First-principles data

GGA-PBEsol gives CsRbTeCl4Br2 (space group I-4m2) a mixing energy relative to Cs$_2$TeCl$_4$Br$_2$ and Rb$_2$TeCl$_4$Br$_2$ in the I4/mmm structure of 1.014 meV per atom.